Computed values

PET-OMat-S (machine-learned potential) gives AgMnO2 (No. 12) (remark: not the ground state) a lowest optical phonon at the zone centre (negative if imaginary) of 82.17 cm⁻¹.
PBEsol gives Fr2Mn2BrCl5 (No. 38) (remark: not the ground state) a lowest optical phonon at the zone centre (negative if imaginary) of 24.25 cm⁻¹.